Ir2TiGa [I4/mmm]
functional: DFT (r2SCAN)
shear modulus: 116 GPa
Young's modulus: 303 GPa
Poisson ratio: 0.30
density: 14.6 g/cm³
hydrostatic bulk modulus: 253 GPa
universal anisotropy index: 0.36